Calculated properties

formula & case & method & remark & result \\
\hline
decomposition of surface-bound CH$_3$C(O)CHC(O)CH$_2$O to surface-bound CH$_3$C(O)CHC(O)CHO and hydrogen adatom on Cu(111) & - & harmonic transition-state theory on rev-vdW-DF2 & this method missed its lab check on barriers & log10 of the forward rate constant in s⁻¹ at 200 °C 5.7; log10 of the forward rate constant in s⁻¹ at 300 °C 7.0; log10 of the forward rate constant in s⁻¹ at 400 °C 8.0; log10 of the reverse rate constant in s⁻¹ at 300 °C, per site at unit coverages 9.0 \\
intermediate in the gas-phase formation of Ti(C2H5)I3 and Al(C2H5)2I from TiI4 and Al(C2H5)3 via ligand exchange & on the singlet surface, new bonds made with the old ones still present & PBE0-D3(BJ)//ωB97X-D3(BJ) & not checked against measurements & H − H(separated reactants) at 298 K -49.9 kJ mol⁻¹ \\